Calculated properties

Compound; Space group; Functional; Smallest energy separation to the next band among states near the valence band maximum [eV]; Smallest principal effective mass of holes [m_e]; Hole effective mass in the heaviest direction [m_e]; Depth of the highest opposite-spin valence state below the valence band maximum [eV]; Splitting between the top two valence bands at the VBM [eV]
V2Ca2O7; P-1; r²SCAN; 0.07; 5.43; 12.74; 0.00; 0.21